DFT results

When Bi2Sn2O7 (C2/m) is calculated with PBEsol+D3 (remark: doubtful: it includes the strain energy of another functional's geometry), the energy of formation is -1.4 eV per atom. When TlCdAsCl6 (P312) is calculated with MACE-MPA-0 (machine-learned potential), the energy of formation is -1.0 eV per atom. We ran GGA-PBEsol on CaSc2Au3 (P4/mmm) and found that its energy of formation is -0.8 eV per atom. When In7P5As2 (R3m) is calculated with r²SCAN, the energy of formation is -0.4 eV per atom. We ran GGA-PBEsol on CaBiTe3 (C2/m) and found that its energy of formation is -0.6 eV per atom. We ran r2SCAN+SOC on Ta2VSi2C5 (P3m1) and found that its energy of formation is -0.1 eV per atom. We ran rVV10 on Nb3WS8 (R3m) and found that its energy of formation is -1.1 eV per atom. We ran r2SCAN+SOC on Sr3Cu2Mg2P4 (P-3m1) and found that its energy of formation is -1.0 eV per atom.